First-principles data

Hg8S5Se3 in P3m1, +1.6% uniaxial strain along [0001] by DFT-PBEsol → computed electronic band gap 0.0 eV
Zr2SrBaO6 in Amm2 by hybrid DFT (HSE06) → computed electronic band gap 4.8 eV